Crystal	Case	Functional	Remark	Result
CH2CO* → CH2* + CO* on Ru(10-15)	-	r2SCAN+rVV10//rev-vdW-DF2	not checked against measurements	reaction energy for separately adsorbed reactants and products -0.61 eV
loss of one B atom from adsorbed BNB to the Mo(321) surface, leaving BN* and B*	-	rev-vdW-DF2	not checked against measurements	reaction energy for separately adsorbed reactants and products -0.60 eV
methylated a-SiO2 slab modeling SiOCH, bearing 2.8 Si-CH3 groups and 1.4 OH groups per nm²	reaction O-H* + Ge2H6 → O-GeH3* + GeH4, supercell area of 1.45 nm²	optB88-vdW//r2SCAN+rVV10	not checked against measurements; one patch of a glass that a learned potential made; the slab may have a lower form	reaction energy with the products still adsorbed, referenced to the separated reactants -0.59 eV; reaction energy from the separated reactants to the separated products -0.14 eV; energy of desorption of the volatile product 0.45 eV